Computed values

[r²SCAN+D3(BJ)-ATM] carbon nitride imide (HC₂N₃), (110) surface, 11.6 Å thick film: γ_surf = 0.5 J/m2
[HISS] Zn₂Si₂P₃Sb (space group C2): computed band-gap energy = 1.9 eV
[OFR2] hexagonal tungsten carbide (space group P6̄m2), Au_W center, 1 out of 18 (remark: doubtful: it includes the strain energy of another functional's geometry): substitution energy E_sub = 5.5 eV
[DFT-PBEsol] In₅Ti₄Sc (space group P4/mmm): volume per atom = 19 Å^3/atom
[DFT-PBEsol] SrAg5In (space group I-4m2), (100) surface, 10.8 Å film: γ_surf = 0.9 J/m2
[DFT-PBEsol] NiCoGe(101̄0) surface (space group P6̄2m), 5.7 Å thick film: γ_surf = 2.1 J/m2
[DFT-r2SCAN] AlRu₂La₂ (space group Immm): density of electronic states g(E) within roughly 0.4 eV on either side of the Fermi level = 0.640 states/eV per atom
[v2-sregTM] AlGaPAs (space group Pmm2), Ga_As⁰ center, simulation box of 32 atoms (remark: doubtful): total magnetic moment per cell = 0.236 μB, maximum site-projected spin moment = 0.047 μB
[rev-vdW-DF2] AlAu₂Hf₃ (space group Fd3̄m), Au_Al⁰ center, 24-atom simulation cell, with respect to the elemental phases (remark: doubtful: it includes the strain energy of another functional's geometry): formation enthalpy = 0.8 eV
[DFT-PBEsol] Ni₃IrSc₂ (space group R3̄m), La_Sc center, 1 out of 8: unit-cell parameter a = 4.863 Å, unit-cell parameter c = 12.55 Å, doped-site bond distance d_avg, averaged over the 16 nearest neighbours = 3.002 Å, change in cell volume per atom = 2.405 %
[DFT-PBEsol] Bi4Se3O4 (space group Amm2) (remark: doubtful): harmonic mean of the directional hole effective masses = 0.414 m_e
[DFT-r2SCAN] AuKBr₆ (space group P1̄), V_K⁰ center, simulation box of 32 atoms (remark: doubtful: the moment doesn't fit the electron count, so bands are partly filled on this k-mesh): total magnetic moment per cell = 0.726 μB, maximum site-projected spin moment = 0.038 μB
[DFT-HSE06] Pd₁₄CrTe (space group P4/mmm), V_Pd⁰ center (site 4 of 5), simulation box of 32 atoms: density of electronic states g(E) within roughly 0.4 eV on either side of the Fermi level = 0.660 states/eV per atom, spin polarisation of the electronic states near the Fermi level = 38.13 %, maximum site-projected spin moment = 3.719 μB
[r²SCAN+SOC] NiMo₇ (space group Im3̄m): density of electronic states g(E) within roughly 0.4 eV on either side of the Fermi level = 0.839 states/eV per atom
[optB88-vdW] AgPdLaMg (space group R3m): computed band-gap energy = 0.0 eV
[HISS+SOC] AuMgP(112̄0) surface (space group P3m1), 10.3 Å thick film: computed band-gap energy = 0.5 eV